When Bi<sub>Sn</sub> in cassiterite (SnO<sub>2</sub>) (net spin 0 μB at charge +1 and 1 μB at charge 0) is calculated with DFT (r2SCAN), the mass-weighted displacement ΔQ between the charge states (+1/0) is 1.26 amu^½ Å and the largest displacement of an atom between the charge states (+1/0) is 0.09 Å.